First-principles data

## W(CO)4 on the (110) surface of tungsten
rev-vdW-DF2 results
remark: a ligand is bound by another atom than usual
largest W-O bond length inside the adsorbate: 2.25 Å